{"formula": "Si-Si bond cleavage in SiF₃-SiH₂SiH₃ (a cluster model of silicon) by HF₂⁻ in aqueous solution", "case": "3 further explicit waters, etchant at 1 mol/L, associative path", "xc": "ωB97M-V/SMD//B3LYP-D4", "remark": "this method missed its lab check; no saddle was found, so a constrained structure stands in for it", "electronic energy of the Si–F bond-forming first transition state with respect to the separated reactants [kJ mol⁻¹]": -30.2}
{"formula": "Al-doped zinc-blende Zn₀.₆₇Mg₀.₃₃O (12.5% of cation sites) with 6.25% compensating cation vacancies", "case": "stress-free, one quasi-random Zn23Mg16Al6O48 cell", "xc": "DFT (LDA)", "remark": "not checked against measurements", "E − Ewz [meV per formula unit]": 42.4}
{"formula": "beta-Ga2O3", "sg": "C2/m", "case": "C on O's site next to Ge on Ga's site, charge 0, at a 3-fold site of O and a 4-fold site of Ga, C1 symmetry, local vibrational mode: the highest of 2, mainly a stretch of Ge-C", "xc": "DFT-r2SCAN", "remark": "its lab check passed, but had no case like this", "¹²C→¹³C isotope shift of the harmonic frequency for the defect's C atom [1/cm]": -31.9}
{"formula": "the gas-phase ion-pair formation e⁻ + Te(OH)(OtBu) → Te(OH)⁻ + OtBu⁺ (rearranged) + e⁻", "xc": "r2SCAN-D4//ωB97X-D3(BJ)", "remark": "not checked against measurements", "Eth (thermochemical, 0 K) [eV]": 6.51}